Calculated properties

Task: estimate the PBEsol result for Ta8NiC4S8 in R-3m.
Answer: theoretical bandgap energy 0.00 eV

Q: What does r²SCAN give for SnRu<sub>2</sub>Y<sub>3</sub> in P4/mmm, #123?
A: The softest optical mode frequency at q = 0 (negative if unstable) is 67.56 cm-1.